Compound, Symmetry, Functional, ΔH_f [eV/atom]
Pb7S2SeTe4, R3m, r²SCAN, -0.56